{"formula": "gas-phase dissociation TiCl(OMe) → TiCl + OCH3", "xc": "r²SCAN-D4//ωB97X-D3(BJ)", "remark": "not checked against measurements", "bond dissociation energy at 0 K [eV]": 4.68}